formula, symmetry, case, method, remark, energy barrier for migration parallel to [001] [eV], migration barrier in all three dimensions [eV], highest saddle-point energy along the Mo diffusion path relative to bulk Mo [eV]
IrO2, P42/mnm, Mo migration by the interstitial mechanism, optB86b-vdW on r²SCAN geometries, not checked against measurements, 0.49, 1.12, 2.89